Computed values

TlNbI3Br2Cl (space group Cc), (20-1) surface
functional: r²SCAN+rVV10
surface energy: 0.19 J m-2

Sc$_{8}$CO$_{7}$ (space group No. 225)
functional: r2SCAN meta-GGA
E$_{f}$: -2.92 eV/atom

rhombohedral LuOs3IrP12 (space group R-3), temperature: 300
functional: Boltzmann equation in PET-MAD, on a structure that the potential relaxed and DFT didn't
mean lattice thermal conductivity κ$_{L}$ at room temperature (BTE, machine learning potential): 3.01 W/m·K
κ$_{L}$ along the highest-κ$_{L}$ direction (BTE, MLIP, 300 K): 3.29 W/m·K
lattice contribution to the thermal conductivity at room temperature, minimized over direction (Boltzmann equation, ML interatomic potential): 2.87 W/m·K
highest-to-lowest directional ratio of lattice thermal conductivity κ$_{l}$ at room temperature obtained by solving the BTE with a machine learning potential (MLP): 1.15
κ$_{L}$,avg (300 K, isotopically pure, BTE, MLIP): 3.03 W/m·K
mean frequency-normalised phonon linewidth at room temperature from MLIP-based Boltzmann transport: 2.69 %

Ge$_{4}$Te$_{3}$Se (space group No. 160)
functional: r²SCAN+rVV10
E$_{f}$: -0.10 eV/atom

NiMg$_{6}$O$_{8}$ (space group No. 225), temperature: 300
functional: HSE06 hybrid DFT
κ$_{ph}$ at room temperature along the most thermally conductive direction, from the BTE at the HSE06 level: 18.55 W/m·K
average lattice thermal conductivity without isotope scattering at room temperature from the Boltzmann transport equation using HSE06: 19.24 W/m·K
relative contribution of four-phonon processes to the scattering of heat-carrying modes at room temperature, from the Boltzmann transport equation with HSE06: 3.7 %
phonon mean-free-path at a normalised accumulated thermal conductivity of 0.5 at room temperature (Peierls–Boltzmann equation, HSE06): 45.2 nm
phonon thermal conductivity along a at room temperature from the BTE with HSE06 force constants: 18.55 W/m·K
κ$_{lat}$ along the b axis at room temperature from the phonon Boltzmann equation in HSE06: 18.55 W/m·K

Ba$_{4}$O$_{3}$ (space group No. 166)
functional: r2SCAN meta-GGA
electrical resistivity of a square nanowire 8 nm wide at room temperature (r2SCAN, with any SOC correction): 87.7 micro-ohm cm
Drude momentum relaxation time of electrons at room temperature in r2SCAN, with any spin-orbit coupling correction included: 10.4 fs
r2SCAN Ziman electron-phonon resistivity at 77 K, SOC-corrected where applicable: 14.65 micro-ohm cm
ħω_p (r²SCAN): 2.38 eV
(1/ρ)(dρ/dT) of the phonon-limited resistivity at room temperature in r2SCAN with any SOC correction: 0.359 % per K
resistivity along the most resistive direction divided by that along the least resistive (r²SCAN, any spin-orbit correction included): 3.23

monoclinic diarsenic tritelluride, temperature: 300, carriers: holes, doping: 19
functional: r2SCAN meta-GGA
hole mobility μ$_{h}$ at room temperature along the second-highest-mobility axis (AMSET): 362 cm²/Vs
POP share of the total hole scattering rate at room temperature (pure crystal): 92 %
1/τ$_{POP}$ (holes, pure crystal, 300 K): 28.3 per ps
hole mobility at p = 10¹⁹ cm⁻³ and 300 K (AMSET): 213 cm²/Vs
AMSET electrical conductivity at room temperature for a hole concentration of 10¹⁹ cm⁻³: 341 S/cm
peak thermoelectric power factor (PF) for holes along the most favorable axis calculated with AMSET at room temperature: 29.1 μW/(cm K²)

HgCdS2 (space group P-4m2), temperature: 300
functional: Boltzmann equation in r²SCAN+rVV10
average κ$_{L}$ at room temperature (BTE, r2SCAN): 0.98 W/m·K
κ$_{lat}$ along the lowest-conductivity axis (T = 300 K, BTE, r²SCAN): 0.70 W/m·K
ratio of largest to smallest principal lattice thermal conductivity at room temperature from the phonon Boltzmann equation at the r²SCAN level: 1.62
mode-averaged phonon linewidth normalized by frequency at room temperature in r2SCAN with van der Waals corrections: 6.1 %
relative coherence contribution to the lattice thermal conductivity at room temperature (BTE, r2SCAN): 11.08 %

BaMgZn4 (space group P6/mmm), spin-orbit: if heavy
functional: anisotropic Eliashberg theory in r²SCAN
superconducting transition temperature from anisotropic Eliashberg theory in r2SCAN, including any correction for spin-orbit coupling: 0.5 K

NiAl2O4 (space group Imma)
functional: r²SCAN+U
bulk modulus B$_{0}$: 226 GPa

Sn$_{2}$CuKTe$_{3}$ (space group No. 186)
functional: r²SCAN, on the structure from HSEsol, of the electrons alone, at long wavelengths
r2SCAN refractive index: 3.768
r²SCAN-calculated refractive index anisotropy Δn: 1.361

POBr (space group No. 19)
functional: r²SCAN+rVV10
E$_{f}$: -1.07 eV/atom

RbNb3O8 (space group P21/m), temperature: 300
functional: r2SCAN meta-GGA
lattice contribution to the thermal conductivity at room temperature, maximized over direction (Boltzmann equation, r2SCAN functional): 1.80 W/m·K
isotope-pure κ$_{ph}$ at room temperature, averaged over directions (BTE, r2SCAN): 1.25 W/m·K
r2SCAN BTE 4ph share of heat-carrying phonon scattering at room temperature: 13.7 %
mean free path above which phonons carry half of the heat at room temperature (Boltzmann transport, r²SCAN): 4.6 nm
κ$_{lat}$ along the a axis at room temperature from the phonon Boltzmann equation in r2SCAN: 0.58 W/m·K
BTE-calculated b-direction phonon thermal conductivity κ$_{ph}$ at room temperature in r2SCAN: 1.35 W/m·K

Ca3Mg2O2N2 (space group R-3m)
functional: first-order quasi-harmonic phonons in HSE06 (with r²SCAN's k-mesh correction)
highest directional linear thermal expansivity at room temperature calculated with HSE06: 17.6 ppm/K

BaTiHO2 (space group P4/mbm)
functional: r2SCAN meta-GGA
theoretical band gap: 0.47 eV

GaCdAgTe$_{3}$ (space group No. 8)
functional: r²SCAN+rVV10
volume: 31.7 A^3/atom